reduced-density amorphous InGaZnO₄ (ρ = 4.75 g cm⁻³), O atom (bonded to 1 In and 2 Ga; 3.35 Å from the defect) at an O vacancy (charge 0; the missing O was bonded to 2 In, 1 Ga and 1 Zn; nearest metals Zn at 1.8 Å, Ga at 1.9 Å, In at 2.6 Å, In at 2.6 Å and Ga at 3.3 Å) by LAK on r2SCAN geometries (remark: such values missed their lab check; a learned potential made the glass) -> ¹⁷O NMR quadrupolar coupling parameter C_Q 3.13 MHz